Calculated properties

| formula | system | theory | remark | integrated IR absorption intensity per cell, polarised along the surface normal [km/mol] |
|---|---|---|---|---|
| bare α-quartz SiO2(0001), closed by siloxane bridges | band of the C-H stretch of CH3 bonded to N (one mode per cell) at the reacting site after the step SiMe3(NMe2) → SiMe3* + NMe2*, 1.4 nm² cell | rev-vdW-DF2 | not checked against measurements; the product may have lower forms | 0.1 |